DFT results

| compound | case | method | remark | average bond distance in metal layer 1 counting inward from the surface (mean of top and bottom) [Å] | average bond distance in metal layer 2 counting inward from the surface (mean of top and bottom) [Å] | average bond distance in metal layer 3 counting inward from the surface (mean of top and bottom) [Å] | average bond distance in metal layer 4 counting inward from the surface (mean of top and bottom) [Å] |
|---|---|---|---|---|---|---|---|
| vacuum-separated ZrO2 (201) slab containing 8 cation planes and constructed from the antipolar orthorhombic structure (space group Pbca) | planes indexed using lattice constants 10.1, 5.3, 5.1 Å, after adsorption of 6 H2O on each face of the 75 Å² cell | r²SCAN+rVV10 | not checked against measurements | 2.127 | 2.148 | 2.151 | 2.150 |